Simulation summary

Calculations on the reaction SiF* → F* + Si* on Ru/Si-terminated CsCl-type RuSi(110) with harmonic transition-state theory on rev-vdW-DF2 (remark: this method missed its lab check on barriers) yield a log10(k$_{1}$/s⁻¹), forward step, T = 200 °C of 1.5, a log10(k$_{1}$/s⁻¹), forward step, T = 300 °C of 3.4, a log10(k$_{1}$/s⁻¹), forward step, T = 400 °C of 4.7 and a log₁₀(k_−1/s⁻¹), reverse step, per site with θ = 1 for each reacting adsorbate, T = 300 °C of 11.4.
Calculations on the reaction MoH2(EtCp)2* → MoH2(cyclo[C(CHCH3)CHCHCHCH])(EtCp)* + H* on Mo(110) with optB88-vdW//rev-vdW-DF2 (remark: this method puts whole depositions too far uphill) yield a reaction energy with each species adsorbed separately of -0.67 eV.